Calculated properties

Calculations on Ga7P3As2Sb2 (R3m) (+3.6% shear strain between [11-20] and [0001]) with GFN1-xTB (tight binding) yield an energy difference ΔE with respect to the unstrained lattice of 2.192 meV per atom and a shear stress τ of 0.802 GPa.
Calculations on NaCl-type strontium oxide (+2.25% strain along the [001] axis, no transverse cell relaxation) with DFT (PBEsol) yield an energy difference ΔE with respect to the unstrained lattice of 4.313 meV per atom and an applied uniaxial stress (σ > 0 for tension) of 3.585 GPa.